formation of neutral [Mn(CH2N5)(OH)(H2O)4] and H⁺ from the [Mn(CH2N5)(H2O)5]⁺ cation in water, ligand, in any protonation state: 5-aminotetrazolate
functional: PBE0-D3(BJ)/SMD//B3LYP-D4 with 12 explicit outer waters
remark: the same calculation in ωB97M-V/SMD missed its lab check; the method's mean absolute error on like measurements is 2.2 log units
acid ionization constant (pK_a) at 25 °C: 7.7

Co (cobalt) (P6_3/mmc, #194), freestanding nanowire (growth direction [0001], diameter 1.34 nm), 54 atoms per repeat, 300 K, current along the wire
functional: PBEsol
remark: not checked against measurements; a lower magnetic state may have been missed; the k-mesh may miscount a channel
conductance in the ballistic limit (Fermi energy shifted by -0.2 eV): 15.8 G₀
conductance in the ballistic limit (Fermi energy shifted by -0.1 eV): 19.4 G₀
conductance in the ballistic limit (Fermi energy shifted by +0.1 eV): 15.0 G₀
conductance in the ballistic limit (Fermi energy shifted by +0.2 eV): 16.6 G₀

anatase TiO2 co-doped with 1 V on Ti and 1 N on O sites per 16 formula units, lowest arrangement found, stress-free, space group Pm
functional: DD-PBE0 on r²SCAN+rVV10 geometries
remark: not checked against measurements
calculated band-gap energy: 3.12 eV

reaction Al(CH3CH(CH2)CH3)3* → Al(CH3CH(CH2)CH3)2* + CH3CH(CH2)CH3* on Al-terminated θ-CuAl2(001) precovered with 5.5 I per nm², 1.83 nm² cell
functional: harmonic transition-state theory on r²SCAN+rVV10//rev-vdW-DF2
remark: the same calculation in rev-vdW-DF2 missed its lab check on clean surfaces' barriers; the surface itself rearranges; the layer rearranges into a higher form than its reference, and a lower one may exist; the search may have missed a lower arrangement of the layer; only an estimate, as no saddle converged; may be too fast, as any rise to the separated fragments isn't counted
log10(s_r) at 300 °C, with s_r the reactive sticking coefficient without blocking by the layer: -8.9